DFT results

Zn2Ge2P3Sb [C2, No. 5], uniaxial strain ∥ [010]: -3.6% by GGA-PBEsol -> volume per atom 21.3 Å³ per atom
Mg3PBr3 [Pm-3m] by SCAN+rVV10 -> average electron effective mass 0.31 m_0
Ta2TiAl9 [Fmmm, No. 69] by r²SCAN -> electrical resistivity at 300 K 20.3 uOhm cm
RbSrBi [P4/nmm, No. 129] by HLE17 (remark: doubtful) -> hole conductivity effective mass (directional harmonic mean) 1.290 m_0
CoPdPt2N [P4/mmm, No. 123] by PBEsol+DMFT -> long-time d-shell moment in the paramagnet (maximum over sites) 1.342 Bohr magnetons, max. d-shell μ_inst 1.750 Bohr magnetons, quasiparticle mass enhancement 2.327
La4Au2O [I4/mmm, No. 139] by r²SCAN -> E_f -1.37 eV per atom
beta-tellurium(VI) oxide, +0.8% isotropic strain within the (10-10) plane by r²SCAN (remark: without LO-TO splitting) -> maximum zone-center phonon frequency (no LO-TO splitting) 837 cm⁻¹
In2GaAsPSb [Cm, No. 8], +3.38% [100]/[010] shear strain by SOGGA (remark: without LO-TO splitting) -> maximum zone-center phonon frequency (no LO-TO splitting) 341 cm⁻¹